r²SCAN gives HfMgY₂ (No. 123) an absolute local spin moment on Hf including SOC of 0.31 Bohr magnetons.
r2SCAN+rVV10 predicts that K₃LiPa₃Se₈ (No. 166) has an absolute local spin moment on Pa including SOC of 0.79 Bohr magnetons and a net μ_spin (SOC) of 2.71 μB per formula unit.
r²SCAN gives CrRh2Ir (Amm2) an absolute local spin moment on Cr including SOC of 2.40 Bohr magnetons.
r2SCAN+U+rVV10 gives I₇SeV₃ (No. 1) an absolute local spin moment on V including SOC of 1.99 Bohr magnetons and a net μ_spin (SOC) of 6.04 μB per formula unit.
r2SCAN+rVV10 predicts that Ce₃HfK₃S₈ (No. 166) has an absolute local spin moment on Ce including SOC of 0.98 Bohr magnetons and a net μ_spin (SOC) of 0.99 μB per formula unit.
r2SCAN+rVV10 gives Ba₃S₆UZr (No. 167) an absolute local spin moment on U including SOC of 2.30 Bohr magnetons.
r²SCAN predicts that CoIr₂Rh (No. 119) has an absolute local spin moment on Co including SOC of 2.03 Bohr magnetons.
r²SCAN predicts that BiMnO₆Pt (No. 102) has an absolute local spin moment on Mn including SOC of 2.96 Bohr magnetons.
r2SCAN+rVV10 gives La₂PuRb₃Se₆ (No. 12) an absolute local spin moment on Pu including SOC of 4.67 Bohr magnetons and a net μ_spin (SOC) of 4.86 μB per formula unit.
r2SCAN+rVV10 gives BaI₈TcTl₂ (No. 2) an absolute local spin moment on Tc including SOC of 2.19 Bohr magnetons.
r2SCAN+U+rVV10 gives I₄InMnTl (No. 11) an absolute local spin moment on Mn including SOC of 4.49 Bohr magnetons.
r2SCAN+U predicts that NiO₆PoZn₂ (No. 15) has an absolute local spin moment on Ni including SOC of 1.67 Bohr magnetons.
r²SCAN gives BaBeN₃Np (No. 2) an absolute local spin moment on Np including SOC of 1.65 Bohr magnetons and a net μ_spin (SOC) of 1.86 μB per formula unit.
r2SCAN+rVV10 gives AcCeK₂Te₄ (No. 10) an absolute local spin moment on Ce including SOC of 1.04 Bohr magnetons.
r²SCAN predicts that Al₂CoGaIr₂Ti₃ (No. 38) has an absolute local spin moment on Co including SOC of 0.72 Bohr magnetons.
r2SCAN+rVV10 predicts that Na3AmBr6 (R3) has an absolute local spin moment on Am including SOC of 5.67 Bohr magnetons and a net μ_spin (SOC) of 5.85 μB per formula unit.